- HfO2(-111) (monoclinic, hydroxylated, 2.3 terminal OH nm⁻² + 2.3 bridging OH nm⁻²), Cl atom (in Cl5W; bonded to W; Cl-W 2.28 Å; one of 2 alike) of reacted WCl6 (split into Cl5W (on Hf and O) and Cl (on Hf)), surface coverage 0.76 nm⁻²: r2SCAN ΔSCF on r2SCAN+rVV10 geometries (remark: not checked against measurements; other products may be lower) Cl 2p3/2 CLS in the initial-state approximation, relative to Cl bonded to W in isolated WCl6 molecules -0.36 eV
- TiN(111) slab capped by a complete layer of NH in place of the next N plane, Cl atom (in BCl2; bonded to B; accepting 2 H bonds from N; one of 2 alike) of the adsorbed product of the step N-H* + BCl3 → N-BCl2* + HCl, surface coverage 1.08 nm⁻²: r2SCAN ΔSCF on r2SCAN+rVV10 geometries (remark: not checked against measurements; an idealized termination; the product may have lower forms) Cl 2p3/2 BE shift, initial-state part (adsorbate-free surface WF added, reference: Cl bonded to B in gas-phase BCl3) -2.04 eV
- bare Mo(110) slab, Cl atom (bonded to W) of intact adsorbed WCl5, surface coverage 0.89 nm⁻²: r2SCAN ΔSCF on r2SCAN+rVV10 geometries (remark: not checked against measurements; at best metastable, as a reacted form is lower) Cl 2p3/2 BE shift, initial-state part (adsorbate-free surface WF added, reference: Cl bonded to H in gas-phase HCl) -1.72 eV